{"formula": "monoclinic InGaBAl3N6", "sg": "Cm, no. 8", "xc": "PET-OMat-S (machine-learned potential)", "remark": "doubtful: the cell and its end members may not have kept one structure", "energy of mixing from InGa2Al3N6 and InB2Al3N6 in the P1 structure [meV/atom]": 66.69}